Computed values

YCu$_6$Ga$_6$ (space group C2/m, No. 12), neutral gallium vacancy (VGa) (site 2 of 3), 26-atom host supercell, chemical potentials taken from the elemental phases; PET-OMat-S (machine-learned potential); energy of formation 1.3 eV
BaPt$_4$Si$_4$ (space group I4/m, No. 87), cesium replacing barium (CsBa), 1/4 substitution; PET-MAD-S 1.6 (machine-learned potential); substitution energy 2.3 eV
Sr$_2$CaPt$_7$Al$_2$ (space group R-3m, No. 166); r2SCAN+SOC; N(E) within ~0.4 eV of E$_F$ 0.391 states/eV per atom
FePd$_4$Ni$_7$ (space group P2/m, No. 10); PBEsol; mean atomic volume 12 Å³/atom
Zr$_4$NiAg (space group P4/mcc, No. 124), (101)-oriented surface, 4.1 Å thick; BEEF-vdW; workfunction 3.7 eV
Co$_4$Ga$_3$Ge (space group P4/mmm, No. 123), (110)-oriented surface, 10.0 Å thick; PET-OMat-S (machine-learned potential); surface energy 1.1 J/m2
Sc$_2$O$_2$ClBr (space group Pmm2, No. 25), free-standing 2D crystal, 2 ML; r2SCAN+D3(BJ)-ATM; cleavage energy E$_{cl}$ 0.2 J/m2
NiCu$_8$ (space group I4/mmm, No. 139); MEAM (force field); G$_H$ 55.59 GPa; VRH-averaged elastic modulus E 148.1 GPa; C$_{11}$ 244.4 GPa; C$_{12}$ 69.97 GPa; C$_{13}$ 127.9 GPa; C$_{33}$ 185.1 GPa
MgBrAt (space group C2/m, No. 12), sodium replacing magnesium (NaMg), 1/12 substitution; r2SCAN+D3(BJ); lattice parameter along the a axis 15.00 Å; b-axis length 4.025 Å; c-axis lattice parameter 7.069 Å; ⟨d⟩ from the doped site to its 6 NNs 3.010 Å; relative change in volume per atom 0.767 %
GaNbO$_4$ (space group I-4, No. 82); LDA; theoretical maximum bandgap in the neighbourhood of the Fermi energy 4.944 eV; theoretical gap between the highest occupied and lowest unoccupied levels 4.944 eV
Pt$_9$ZnIn$_2$ (space group P4/mmm, No. 123), gold replacing platinum (AuPt) (site 1 of 4), 1/18 substitution; r2SCAN; N(E) within ~0.4 eV of E$_F$ 0.661 states/eV per atom
WPd$_3$Cu$_2$ (space group P4/mmm, No. 123); r2SCAN+SOC; N(E) within ~0.2 eV of E$_F$ 0.531 states/eV per atom